Calculated properties

Calculations on Cs2ClF (P4/mmm) with r²SCAN (remark: doubtful: it includes the strain energy of another functional's geometry) yield an enthalpy of mixing ΔH_mix from the Fm-3m end members CsF and CsCl of 101.5 meV per atom.
With PET-OMAD-S (machine-learned potential), we obtain for Cs4ClF3 (Pm-3m) (remark: doubtful: the cell and its end members may not have kept one structure) an enthalpy of mixing ΔH_mix from the Fm-3m end members CsF and CsCl of 84.29 meV per atom.